[r²SCAN] a-Ga-Zn-O (cation ratio Ga:Zn = 5:1), O atom (neighbours Ga at 1.86 Å (which has 4 O), Ga at 1.90 Å (3 O), Ga at 1.92 Å (5 O); 3.07 Å from the defect) at an O vacancy holding one H (charge 0; as H on metal; the missing O was bonded to 3 Ga and 1 Zn; nearest metals Ga at 1.6 Å, Ga at 1.9 Å, Ga at 2.0 Å, Zn at 2.6 Å and Ga at 3.5 Å) (remark: a learned potential made the glass; this form is never the stable one in HSE06): integrated s spin density within the atom's PAW sphere = 0.007 electrons, p-orbital spin population in the atom's PAW sphere = 0.072 electrons
[HSE06+D3(BJ)//r2SCAN+rVV10] cluster of 2 Au atoms on a single layer of 1T-SnS₂, lowest form found, unreacted with the surface (remark: the same calculation in r2SCAN+rVV10 missed its lab check; rests on an intact structure that is metastable against reacting with the surface): island binding energy per atom with respect to well-separated adatoms (> 0 if bound) = 0.49 eV, detachment energy of one atom to an isolated adatom = 0.98 eV
[HSE06] HfO2 in Pca21, Y on Hf's site next to Zr on Hf's site, charge 0, spin 1/2, about C1 symmetry, nucleus: Zr with 7 O at 2.04 to 2.25 Å, part of the defect, 4.38 Å from the atom with the most spin (remark: the isotropic part is numerically unsure by about 3 MHz; the electron may be partly the host's own; the isotropic part lacks core polarization): isotropic component of the ⁹¹Zr hyperfine tensor = -0.22 MHz
[optB86b-vdW on r2SCAN geometries] ScAl in No. 221, ruthenium diffusion via vacancies, starting from Ru on Sc's site and a vacancy of Sc, whose lowest pair has Ru moved to Al's site (remark: not checked against measurements; may not be converged with the cell's size; the host rearranges differently round the pair and the lone vacancy): binding energy of the solute–vacancy pair (positive values mean binding) = 0.26 eV
[rev-vdW-DF2] otherwise H-terminated Si(110), band of the symmetric Si-Cl stretch of Cl bonded to Si (one mode per cell) at the reacting site after the step SiHCl3(g) → SiHCl2* + Cl* (at two bonded surface atoms (bare Ge and bare Ge)), 1.3 nm² cell (remark: not checked against measurements; the product may have lower forms): out-of-plane IR intensity per cell = 37 km/mol
[HSE06 at r2SCAN's lattice] 4H-SiC in No. 186, arsenic-chlorine pair (As_Si–Cl_C), 4H polytype, charge +2, Cs symmetry, atom: the defect's Cl, with 3 Si and 1 As as neighbours: highest local vibrational mode (LVM) frequency with only this atom allowed to move = 303 cm^-1
[HSE06 on r2SCAN geometries] non-crystalline In–Ga–Zn oxide with [In]:[Ga]:[Zn] = 2:1:3, O atom (bonded to 1 In, 2 Ga and 1 Zn; 3.51 Å from the defect) at interstitial H (charge +1; as a hydroxyl; nearest metals Zn at 2.3 Å, Ga at 2.5 Å, Ga at 2.6 Å, In at 2.6 Å and In at 2.9 Å) (remark: such values missed their lab check; a learned potential made the glass): C_Q(¹⁷O) = -1.91 MHz
[HSE06] Si₂N₂O in No. 36, chromium at the silicon position, charge -1, spin 3/2, about C1 symmetry, nucleus: Cr with 1 O at 1.84 Å and 3 N at 1.91 to 1.92 Å, part of the defect and with the most spin: site spin magnetisation (Voronoi-cell integration) = 2.764 electrons, PAW-sphere s spin population of the atom = 0.024 electrons, p-orbital spin population in the atom's PAW sphere = 0.034 electrons, d-orbital spin population in the atom's PAW sphere = 2.699 electrons